{"formula": "tetragonal ordered SrZr0.5Ti0.5O3", "sg": "No. 87", "xc": "PBE", "volume [Å³ per atom]": 13}